Computed values

| formula | space group | system | theory | result |
|---|---|---|---|---|
| Co4Mo3 | I4/mmm | - | r²SCAN | theoretical band-gap energy 0.00 eV |
| HfZrVTe6 | Cm, #8 | - | BEEF-vdW | magnetic moment per atom 0.19 Bohr magnetons per atom |
| BaAlAsPO8 | P3m1, #156 | [1-100]–[0001] shear strain: +5.4% | MVS | average DOS within approximately ±0.4 eV of the Fermi level 0.511 states/eV per atom |
| Hf3PdCoAuAl3 | P-6, #174 | - | LDA | average DOS within approximately ±0.2 eV of the Fermi level 0.368 states/eV per atom |